Computed values

HSE06 without spin-orbit coupling, at 300 K predicts that HgGa2Si6Se2 (space group P-3m1) (carriers: electrons) has a HSE06 electron DOS effective mass without SOC of 2.14 m_0.